Calculated properties

We ran DFT (r2SCAN) on Ti substituting for Al at the Σ5 (310)[001] symmetric tilt grain boundary in L1_2-Al3Sc (substituting for Al 2.2 Å from the boundary plane, one solute atom per 1.06 nm²) (remark: not checked against measurements) and found that its solute segregation energy, referenced to a substitutional site in bulk Al3Sc (negative values favour segregation) is -0.42 eV.